Simulation summary

According to DFT-r2SCAN, V2B5 (vanadium boride) (space group Fmmm, No. 69) (spin polarisation off) has a V/N of 7.7 A^3/atom. According to r2SCAN+U, YCuO2 (yttrium copper oxide) (space group I4/mmm, No. 139) has a ρ of 4.80 g/cc and a ΔE vs. competing phases of 291 meV atom⁻¹. At the r2SCAN+rVV10 level, a CsNaBa2Hg2Se2S2F2(061) slab (space group C2/m, No. 12) (remark: perhaps lowered by a distortion) shows a γ_surf of 0.44 J m⁻². At the DFT-r2SCAN level, TiSi2O6 (space group Pbca) shows a formation enthalpy of -3.10 eV/atom. At the DFT-r2SCAN level, Li2Zr3N4 (lithium zirconium nitride) (space group R3m, No. 160) shows a magnetization M of 0.00 μB per atom. According to DFT-r2SCAN, SrAcMgAsO6 (space group P4/nmm, No. 129) has a formation enthalpy of -2.82 eV/atom. According to r2SCAN+rVV10, Bi2OSe2 (space group P4/nmm, No. 129) has a ρ of 8.24 g/cc, a ΔE vs. competing phases of 32 meV atom⁻¹ and a crystal binding energy relative to isolated atoms of 3.41 eV/atom. At the DFT-r2SCAN level, ScIrGa intermetallic (space group Pnma, No. 62) shows a compression modulus of 147 GPa. At the r2SCAN+rVV10 level, MnNb7S16 (manganese niobium sulfide) (space group Pmma, No. 51) shows an elastic shear modulus of 29 GPa and a Young modulus of 73 GPa. At the DFT-r2SCAN level, Mn3CoAs4 (manganese cobalt arsenide) (space group P-3m1, No. 164) shows a magnetization M of 1.47 μB per atom. At the r2SCAN+U level, MgV3O6 (magnesium vanadium oxide) (space group P1, No. 1) shows a ρ of 4.05 g/cc and a ΔE vs. competing phases of 95 meV atom⁻¹. At the DFT-HSE06 level, Na3TaO4 (sodium orthotantalate) (space group I-43m, No. 217) shows a calculated Eg^dir of 6.40 eV. At the DFT-r2SCAN level, Na2SiS3 (space group Cmc21, No. 36) shows a magnetization M of 0.00 μB per atom. According to DFT-r2SCAN, NbCu2Hg2 intermetallic (space group I4/mmm, No. 139) has a V/N of 17.0 A^3/atom. According to DFT-r2SCAN, Zn8(NH2)3(OH)2F11 (space group P1, No. 1) has a position of the hole polaron level relative to the valence band edge of 2.17 eV and a self-trapping energy of the hole polaron of 0.97 eV. According to DFT-HSE06, Li2Mo6Se3S3 (space group P-3, No. 147) has a calculated VBM–CBM gap of 0.43 eV. According to DFT-r2SCAN, Sc4In2O9 (scandium indium oxide) (space group P-3c1, No. 165) has a ρ of 5.09 g/cc, a ΔE vs. competing phases of 45 meV atom⁻¹ and a crystal binding energy relative to isolated atoms of 6.23 eV/atom. According to DFT-r2SCAN, a neutral Ga vacancy in TiMoGa6 (space group P4/mmm) (Ga-rich) has a formation energy E_f of -0.29 eV. At the DFT-HSE06 level, TmMg2SbN4 (space group P2/c, No. 13) (remark: 4f levels left out) shows a calculated VBM–CBM gap of 3.27 eV. At the DFT-r2SCAN level, RbZr4O2N3 (space group P-3m1) shows a V/N of 13.3 A^3/atom. At the r2SCAN+rVV10 level, BaIn2Te4 (barium indium telluride) (space group Cccm, No. 66) shows a compression modulus of 24 GPa. According to DFT-r2SCAN, TiSi6(BH4)4F24 (space group C2, No. 5) has a V/N of 13.3 A^3/atom. At the DFT-r2SCAN level, LaCrB4 (space group Pbam) shows a formation enthalpy of -0.49 eV/atom. At the the study of adsorption in HSE06+D4 (starting from r2SCAN's structures) level, the (210) facet of NiB (nickel monoboride) (space group Pnma, No. 62) shows a HSE06-D4 Ead of H of -0.48 eV, an energy of adsorption of CO from the D4-corrected HSE06 hybrid functional of -1.43 eV and a hydrogen adsorption energy minus CO adsorption energy from HSE06 with the D4 dispersion correction of 0.95 eV. At the the study of adsorption in BEEF-vdW (on RPBE's structures) level, the (001) facet of Pt4Ga2AlGe (platinum gallium aluminum germanide) (space group Pmn21, No. 31) (slab: large) shows a σ(E_ads) of CO from the BEEF-vdW ensemble of 0.26 eV. According to r2SCAN+rVV10, the (112) surface of Pr3RhTe4 (space group I-42d) has a γ_surf of 0.83 J m⁻². According to DFT-r2SCAN, NiTh2S4 (nickel thorium sulfide) (space group P21, No. 4) has a compression modulus of 81 GPa. At the DFT-r2SCAN level, CuHgZnAlTe4 (space group I-4, No. 82) shows an electronic contribution to the dielectric constant from r2SCAN of 9.53. At the r2SCANh level, Pb5Hf4ZrO15 (lead hafnium zirconium oxide) (space group R3c, No. 161) shows a calculated VBM–CBM gap of 4.18 eV. At the DFT-r2SCAN level, Ti24S25 (titanium sulfide) (space group C2, No. 5) (remark: the magnetic order is undecided) shows a magnetization M of 0.04 μB per atom. According to DFT-r2SCAN, a neutral vacancy on the S sublattice (V_S) in Na2Ra2BaHgAs2S2 (space group P-3m1, No. 164) (S-rich conditions) has a formation energy E_f of 4.85 eV. At the r2SCAN+rVV10 level, LaBO3 (lanthanum orthoborate) (space group C2/c, No. 15) shows a formation enthalpy of -3.36 eV/atom.